Crystal	Symmetry	Functional	Cell volume per atom [Å³/atom]
Cs3FeCl4F2	P4/mmm, no. 123	r²SCAN+U+rVV10	26.7